Computed values

formula & symmetry & system & functional & remark & result \\
\hline
otherwise H-covered Si(110) & - & gain peak (mostly the antisymmetric deformation of CH3 bonded to Si) in the infrared difference spectrum (after less before, reacting groups only, field normal to the surface, 20 cm-1 line width) of the step SiH3CH3(g) → SiH2CH3* + H* (at two bonded surface atoms (bare Si and bare Si)), 1.3 nm² cell & r²SCAN+rVV10 & the product may have lower forms & ω$_{harm}$ 1441 cm-1 \\
alpha-quartz SiO2 & P3221 & C on Si's site next to interstitial H, charge -1, C1 symmetry, local vibrational mode: the 5th highest of 6, mainly a stretch of O-C, in a phonon gap & r2SCAN & its lab check passed, but had no case like this & harmonic vibrational wavenumber 992 cm-1; harmonic vibrational wavenumber after ¹²C → ¹³C isotopic substitution of the defect's C 981 cm-1; ¹⁸O-labelled mode wavenumber in the harmonic approximation (label replacing one ¹⁶O at 1.41 Å from the C of the defect) 970 cm-1 \\
aminated monoclinic HfO2(001), with 3.8 bridging NH2 and 3.8 bridging OH per nm² & - & band of the bend of OH bonded to two Hf (the higher in wavenumber of 2 such; 4 modes per cell), cell area 1.1 nm² & PBEsol & such values missed their lab check in r2SCAN+rVV10 & harmonic band position averaged over modes with intensities as weights 1208 cm-1 \\
(0001) face of beta-Si$_{3}$N$_{4}$ carrying 6.0 NH$_{2}$ sites and 6.0 NH sites per nm² & - & band of the rock of CH3 bonded to Si (the highest in wavenumber of 3 such; 3 modes per cell) at the reacting site after the step N-H* + SiMe3Cl → N-SiMe3* + HCl, cell area 1.5 nm² & r²SCAN+rVV10 & such values missed their lab check in r2SCAN+rVV10; the product may have lower forms & harmonic band position averaged over modes with intensities as weights 857 cm-1; harmonic frequency ω of the deuterated analog (D for H) 749 cm-1 \\